DFT results

hexagonal CsMnBr₃ [P6₃/mmc, #194], +1% (0001) biaxial strain
functional: HISS
remark: not the ground state
largest atomic spin magnetic moment: 4.657 μ_B
measured: unstrained CsMnBr3 (CsNiCl3 type, P63/mmc): ordered moment 3.5 μB (for Mn, 4.5 K)

tetragonal SmGd₂AlN [P4/mmm, #123]
functional: HSE06
largest atomic spin magnetic moment: 6.980 μ_B